DFT results

| compound | space group | case | method | result |
|---|---|---|---|---|
| CaMgSi | #129 | - | GGA-PBEsol | density of states within about 0.2 eV of the Fermi level 0.127 states/eV per atom; shear modulus (Hill average) 36.85 GPa; Young's modulus (Hill average) 89.17 GPa; elastic constant C11 104.3 GPa; elastic constant C12 16.83 GPa; elastic constant C13 31.46 GPa |
| Ru7Pt3 | Amm2 | -1.2% uniaxial strain along [001] | LDA | density of states within about 0.2 eV of the Fermi level 1.010 states/eV per atom |
| NbMoN2 | #164 | - | WC | density of states within about 0.2 eV of the Fermi level 0.395 states/eV per atom; mean Fermi velocity 6.073 10⁵ m/s |
| SnSeTe | P63mc | at 1.5 GPa | PBE+D3(BJ) | density of states within about 0.2 eV of the Fermi level 0.568 states/eV per atom |
| Mn3Ir | #194 | - | WC | density of states within about 0.2 eV of the Fermi level 1.100 states/eV per atom |
| CuIn2 | #164 | at 2 GPa | GGA-PBEsol | density of states within about 0.2 eV of the Fermi level 0.321 states/eV per atom; mean Fermi velocity 11.23 10⁵ m/s |
| MnCoNi | #156 | +1.5% biaxial strain in the (0001) plane | LDA | density of states within about 0.2 eV of the Fermi level 1.747 states/eV per atom; mean Fermi velocity 2.417 10⁵ m/s; largest spin moment on one atom 0.000 μB |
| MgBa6Sc | #187 | - | GGA-PBE | density of states within about 0.2 eV of the Fermi level 1.999 states/eV per atom |
| Mo2Co | Fm-3m | at 5 GPa | GGA-PBEsol | density of states within about 0.2 eV of the Fermi level 1.320 states/eV per atom; mean Fermi velocity 3.309 10⁵ m/s |
| MoGeSi | #107 | - | SCAN | density of states within about 0.2 eV of the Fermi level 0.092 states/eV per atom |
| ZrWN2 | P-6m2 | - | GGA-PBEsol | density of states within about 0.2 eV of the Fermi level 0.377 states/eV per atom; mean Fermi velocity 6.497 10⁵ m/s |
| BaMoO2S | #123 | on the lattice of SrMoO2S | GGA-PBE | density of states within about 0.2 eV of the Fermi level 0.477 states/eV per atom |